Calculated properties

| Crystal | Space group | Functional | E_form [eV per atom] |
|---|---|---|---|
| InGaBP3 | Cm | PET-OMAD-S+D3(BJ) (machine-learned potential) | -0.17 |